{"formula": "Fr2NbBr5Cl", "sg": "I4mm", "xc": "r2SCAN+rVV10", "mean Bader effective charge QB of Fr [e]": 0.87, "mean Bader effective charge QB of Nb [e]": 2.02, "mean Bader effective charge QB of Br [e]": -0.62, "mean Bader effective charge QB of Cl [e]": -0.63}